First-principles data

Crystal	Space group	System	Functional	Remark	Result
Al5Cu	P-3m1, #164	-4.5% uniaxial deformation along [0001]	EAM (force field)	without LO-TO splitting	highest phonon wavenumber at q = 0 (without LO–TO splitting) 312 cm^-1
Mo2CeCSi2	P4/mmm, #123	+1% isotropic strain within the (110) plane	GGA-PBEsol	-	strain energy per atom 2.600 meV atom⁻¹; mean in-plane stress (negative in compression) 2.958 GPa
ScTaO4	P-4m2	at 4 GPa	PET-OMat-S (machine-learned potential)	-	cell volume per atom 10.6 Å3/atom
Li2BiAsSnS6	P3, #143	-	LDA	-	cell volume per atom 20.1 Å3/atom
Ti2HfSiO8	Pm, #6	+1.5% uniaxial deformation along [010]	GLLB-SC	-	conduction-band effective mass 1.60 m₀
NbSn2SSe5	-	sheet	r²SCAN	doubtful	WF 5.46 eV
Au2S	Pn-3m, #224	-	PBE0@PBE	-	computed minimum direct band gap 3.555 eV
Sn2Au3Ni3	R-3m, #166	+3% biaxial strain parallel to (10-10), zero out-of-plane strain	r²SCAN	-	density of states within about 0.2 eV of the Fermi energy 0.476 states/eV per atom; strain energy per atom 20.98 meV atom⁻¹; mean in-plane stress (negative in compression) 6.434 GPa
Ni6CoFe	R-3m, #166	-	GGA-PBEsol	-	net magnetization 0.98 μ_B/atom
Ni6FeMn	P4/mmm, #123	-0.8% isotropic strain within the (001) plane	WC	-	net magnetization 1.23 μ_B/atom
Hf2SrPbO6	P4/mmm, #123	-	GGA-PBEsol	-	heat of formation -3.00 eV/atom
Co2Te3	R-3, #148	-	PBE+D2	-	net magnetization 0.11 μ_B/atom
CuPdNiIn	F-43m	-	GGA-PBE	-	density ρ 9.671 g/cc; mean nearest-neighbour (NN) spacing 2.676 Å; unit-cell edge length a 6.179 Å; average of the 8 shortest interatomic distances from the In site 2.676 Å
half-Heusler PtTiGe	-	-1% isotropic strain within the (111) plane	r²SCAN	-	computed minimum direct band gap 1.973 eV
Ni3PtGe2Si2	Pm, #6	+1.5% isotropic strain within the (001) plane	r²SCAN	-	density of states within about 0.2 eV of the Fermi energy 0.276 states/eV per atom
SiC	Pmma	at 2 GPa	r²SCAN	-	longest C–X distance (X = first-shell neighbor) 1.566 Å; relative volume variation -1.008 %
GaScYN3	P3m1, #156	-	GLLB-SC	-	conduction-band effective mass 0.42 m₀
Ti2ZrMoSi4	Pm	-3% uniaxial strain along [001]	GGA-PBE	-	unit-cell edge length a 5.080 Å; lattice constant b 3.759 Å; length of lattice vector c 6.377 Å; density ρ 5.391 g/cc; mean nearest-neighbour (NN) spacing 2.510 Å; minimum first-shell distance around Zr 2.621 Å
BaPbZr2O6	P4/mmm	-4.5% uniaxial strain along [110], other dimensions held	PET-OMAD-S (machine-learned potential)	-	strain energy per atom 26.28 meV atom⁻¹; stress along the uniaxial loading direction (positive for tension) -13.58 GPa
ordered Si0.125Ge0.875	Cm, #8	-	PET-OMAD-S (machine-learned potential)	-	cell volume per atom 22.4 Å3/atom
BaSrTi2O6	P4/mmm	+3.6% biaxial strain in the (110) plane	LDA	-	conduction-band effective mass 0.58 m₀
CoFeB2	Pmn21, #31	-	PET-OMat-S (machine-learned potential)	-	G_VRH 139.4 GPa; modulus of elasticity (Hill average) 357.9 GPa
Ti3SrBa2O9	Cmmm, #65	+2% isotropic strain within the (001) plane	SevenNet-l3i5 (machine-learned potential)	-	strain energy per atom 9.323 meV atom⁻¹; mean in-plane stress (negative in compression) 5.634 GPa
TiAgSi2	P4/nmm	-	PET-OMAD-S (machine-learned potential)	-	bulk modulus 129 GPa
CuZrSi2	P4/nmm, #129	-1% isotropic strain within the (001) plane	GGA-PBE	-	cell volume per atom 15.5 Å3/atom
Pb2SnSr	P4/mmm, #123	at 1.5 GPa	r2SCAN+D3(BJ)	-	computed energy gap 0.00 eV
HfTe5	-	ultrathin sheet	GGA-PBEsol	-	WF 4.44 eV
In2ScYN4	P-1, #2	-	LDA	doubtful: it includes the strain energy of another functional's geometry	heat of formation -1.06 eV/atom
LiInO	P4222, #93	-	MACE-MPA-0 (machine-learned potential)	without LO-TO splitting	highest phonon wavenumber at q = 0 (without LO–TO splitting) 784 cm^-1
CoIr2Ru3	P-3m1, #164	-	PW91	-	computed energy gap 0.00 eV
WVO5	I4mm, #107	lattice fixed to that of HfWO5	GGA-PBEsol	-	density of states within about 0.2 eV of the Fermi energy 0.367 states/eV per atom; spin polarization near EF 75.75 %; largest local spin magnetic moment μ_spin 0.848 μ_B
ReMo3S5Se3	Pm, #6	-1.5% isotropic strain within the (001) plane	PBE+D3(BJ)	-	computed energy gap 0.00 eV